We ran rev-vdW-DF2 on the reaction Rh(acac)(cod)* + O* → Rh(acac)* + cyclo[CH(O)CH2CH2CHCHCH2CH2CH]* on Rh(111) (acac: acetylacetonate, cod: 1,5-cyclooctadiene) (remark: this method puts whole depositions too far uphill) and found that its reaction energy for separately adsorbed reactants and products is 1.38 eV.

When the aqueous equilibrium [AgI(H2O)] + I⁻ ⇌ [AgI2(H2O)]⁻ is calculated with ωB97M-V/SMD//B3LYP-D4 with 12 explicit outer waters (remark: this method missed its lab check; the method's mean absolute error on like measurements is 1.8 log units), the log10 of the complex formation constant at 25 °C is 6.0 and the standard free energy of reaction (ΔG°_r, 25 °C) is -34.1 kJ mol⁻¹.